W2TiMoS8 [P3m1], +1.6% biaxial strain parallel to (0001) by DFT (LDA) -> strain energy E_s 7.200 meV per atom, mean in-plane stress σ_∥ (positive = tensile) 4.377 GPa
MgY2 [I4/mmm], +2.25% biaxial strain in (100), no Poisson relaxation by DFT (PBEsol) -> DOS near E_F (about ±0.2 eV) 1.566 states/eV per atom, ⟨v_F⟩ 1.897 10⁵ m/s, strain energy E_s 8.515 meV per atom, mean in-plane stress σ_∥ (positive = tensile) 1.953 GPa
Pt3Ni5Ge3Si5 [Cm], external pressure of 3 GPa by hybrid DFT (HSE06) -> volume 13.3 A^3/atom
SnSi7C8 [R3m], +2% biaxial strain in the (0001) plane by DFT (PBEsol) -> theoretical band gap 0.87 eV
HfGeSi4N8 [Pm] by MACE-MPA-0 (machine-learned potential) -> lowest optical-branch frequency at the BZ center (negative for an imaginary mode) 72.20 1/cm
Ca2Ga2O5 [Ima2] by HSE06+BSE -> reflectivity at 589 nm 10.08 %, refractive index n (λ = 589 nm) 1.930
SrAuS2 [C2/m] by hybrid DFT (HSE06) -> D_calc 5.809 g/cm³, average nearest-neighbor distance 2.507 Å, a-axis lattice constant 8.071 Å, lattice parameter b 11.51 Å, c lattice constant 4.292 Å, cell angle beta (conventional cell) 90.43 °
SbBTe [R-3m] by DFT (LDA) -> DOS near E_F (about ±0.2 eV) 0.450 states/eV per atom